Calculated properties

At the r2SCAN level, Cu6Sn in P3 shows a theoretical density of 8.08 g/cc, an energy relative to competing phases of 32 meV atom⁻¹, a cohesive energy Ec of 3.77 eV per atom and a density of states at the Fermi level of 0.28 per eV per atom. According to r2SCAN+U, Cu3PdO4 in Cmmm has a theoretical density of 6.67 g/cc and an energy relative to competing phases of 10 meV atom⁻¹. At the r2SCAN level, La3Y2Si5 in C2/m shows a theoretical density of 5.02 g/cc, a cohesive energy Ec of 5.13 eV per atom and a density of states at the Fermi level of 0.63 per eV per atom. According to r2SCAN+rVV10, BAsO3 in P-1 has a theoretical density of 3.43 g/cc and a cohesive energy Ec of 5.43 eV per atom. According to r2SCAN, La4O5 in P2/m has a theoretical density of 6.12 g/cc, an energy relative to competing phases of 47 meV atom⁻¹ and a cohesive energy Ec of 6.69 eV per atom. According to r2SCAN+rVV10, Ti2V3P5 in P-6m2 has a theoretical density of 4.55 g/cc, an energy relative to competing phases of 102 meV atom⁻¹, a cohesive energy Ec of 5.23 eV per atom and a density of states at the Fermi level of 0.38 per eV per atom. At the r2SCAN level, Mg2HfV in P4/nmm shows a theoretical density of 5.74 g/cc, an energy relative to competing phases of 14 meV atom⁻¹, a cohesive energy Ec of 3.60 eV per atom and a density of states at the Fermi level of 0.63 per eV per atom. According to r2SCAN, Mg4HfN4 in C2/m has a theoretical density of 5.02 g/cc, an energy relative to competing phases of 88 meV atom⁻¹ and a cohesive energy Ec of 4.77 eV per atom.